Calculated properties

When HfZrSi2O8 (I-4m2) is calculated with PBE, the lowest optical-branch frequency at the BZ center (negative for an imaginary mode) is 141.1 cm-1, the ε$_{∞}$ (isotropic average) is 4.043, the n$_{∞}$ (orientational average) is 2.011 and the birefringence Δn (n$_{e}$ − n$_{o}$) is 0.060. We ran PBE on MgZn5O6 (R3) (-2% biaxial strain in the (0001) plane) and found that its average electron effective mass is 0.20 m_0. We ran r2SCAN on a 2D form of TlGaSSe and found that its mean 2D Young's modulus is 56.49 N/m. We ran PBEsol on PbGe5 (P21) and found that its ρ$_{calc}$ is 6.979 g/cm^3, its average nearest-neighbor distance ⟨d$_{NN}$⟩ is 2.536 Å, its cell length a is 6.046 Å, its length of lattice vector b is 6.074 Å, its c is 7.391 Å and its β angle of the conventional unit cell is 90.63 degrees. When Ti6Ni7Ga16 (Fm-3m) (at 6 GPa) is calculated with LAK, the D(E) averaged from about 0.4 eV below to about 0.4 eV above E$_{F}$ is 0.372 states/eV per atom. When SnMg$_{3}$Hf$_{4}$O$_{12}$ (Im$\bar{3}$) is calculated with MACE-MPA-0 (machine-learned potential), the mean atomic volume is 12.1 Å³ per atom. When a 2D form of WS$_{2}$ (+0.8% biaxial strain in its plane) is calculated with r2SCAN, the lowest optical-branch frequency at the BZ center (negative for an imaginary mode) is 292.4 cm-1. We ran r2SCAN on ordered Mg$_{0.75}$Zn$_{0.25}$O (P4/mmm) (remark: doubtful: it includes the strain energy of another functional's geometry) and found that its ΔE (vs. R$\bar{3}$m phase) is -0.82 meV/atom. When A15 Ta is calculated with optB88-vdW, the D(E) averaged from about 0.2 eV below to about 0.2 eV above E$_{F}$ is 1.072 states/eV per atom and the total energy with respect to the body-centered cubic phase is 51.45 meV/atom. When LiAgClBr (P4/mmm) (-2.4% biaxial strain in the (100) plane) is calculated with PBE+D3 (remark: without LO-TO splitting), the highest phonon wavenumber at q = 0 (without LO–TO splitting) is 178 cm-1. When HfTaN$_{2}$ (C2) is calculated with SCAN, the D(E) averaged from about 0.4 eV below to about 0.4 eV above E$_{F}$ is 0.289 states/eV per atom. When HfSnO$_{4}$ (P$\bar{4}$m2) is calculated with PBE0@PBE, the theoretical electronic band gap is 3.86 eV.